compound & case & method & remark & result \\
\hline
V_O + H near the interface of a-HfO$_{2}$ on a-InGa$_{3}$Zn$_{2}$O$_{8}$ & z = 2.0 Å into amorphous HfO$_{2}$, with z = 0 at interface 1 & HISS & one site in one model; one charge is only metastable; the passivant doesn't stay bonded at the defect; includes a wider rearrangement of the stack; the same calculation in HSE06 missed its lab check & defect level (+3/+1) above E$_{V}$ of a-InGa$_{3}$Zn$_{2}$O$_{8}$ 4.66 eV \\
an O vacancy with added H near the interface of amorphous Al2O3 on amorphous InGa3Zn2O8 & 5.2 Å into the amorphous Al2O3 from interface 1 & HSE06 & one site in one model; one charge is only metastable; the passivant doesn't stay bonded at the defect; this method missed its lab check & defect level (+3/+2) above E$_{V}$ of a-InGa$_{3}$Zn$_{2}$O$_{8}$ 4.01 eV \\